Calculated properties

GGA-PBEsol gives tetragonal SiS2 in I-42d (+1% uniaxial strain along [100]) a lowest optical phonon at the zone centre (negative if imaginary) of 113.2 cm⁻¹.

PET-OMat-S (machine-learned potential) predicts that Rh₅Cu in P4/mmm, no. 123 has a lowest optical phonon at the zone centre (negative if imaginary) of 87.74 cm⁻¹.